{"formula": "Nb5B6", "sg": "Cmmm, no. 65", "case": "top surface (111), transport within that plane at right angles to [10-1], monocrystalline, completely diffuse boundary scattering, cell chosen with a < b", "xc": "r²SCAN + a Boltzmann size-effect model", "remark": "not checked against measurements; its bulk resistivity comes from a calculation that missed its lab check", "square-wire resistivity at 295 K (5 nm wide) [μΩ cm]": 33.4, "square-wire resistivity at 295 K (10 nm wide) [μΩ cm]": 22.7, "square-wire resistivity at 295 K (20 nm wide) [μΩ cm]": 17.2}
{"formula": "TaIr", "sg": "Pmma, no. 51", "case": "J ⟂ [010] within the (001) surface plane, single crystal, Fuchs-Sondheimer-type diffuse surfaces with p = 0", "xc": "PBEsol + a Boltzmann size-effect model", "remark": "not checked against measurements; its bulk resistivity comes from a calculation that missed its lab check; the lattice has imaginary phonons at 295 K in one or more functionals", "square-wire resistivity at 295 K (5 nm wide) [μΩ cm]": 65.6, "square-wire resistivity at 295 K (10 nm wide) [μΩ cm]": 55.2, "square-wire resistivity at 295 K (20 nm wide) [μΩ cm]": 50.0}
{"formula": "Nb3B4", "sg": "Immm, no. 71", "case": "orientation-averaged, single crystal, diffuse surface scattering (p = 0)", "xc": "r²SCAN + spin-orbit coupling + a Boltzmann size-effect model", "remark": "not checked against measurements; its bulk resistivity comes from a calculation that missed its lab check", "square-wire resistivity at 295 K (5 nm wide) [μΩ cm]": 31.0, "square-wire resistivity at 295 K (10 nm wide) [μΩ cm]": 20.4, "square-wire resistivity at 295 K (20 nm wide) [μΩ cm]": 15.0, "square-wire resistivity at 295 K (50 nm wide) [μΩ cm]": 11.9}